orthorhombic SbO(AsO4) (#19), (010)-oriented surface; band alignment in G0W0 (on r2SCAN's bands); ionization energy (G0W0) 11.34 eV; electron affinity from one-shot GW 6.30 eV
tetragonal Ti2MoCu (#123), neutral vacant Mo site (VMo); r2SCAN meta-GGA; change in net spin moment caused by a single vacancy 0.00 μ_B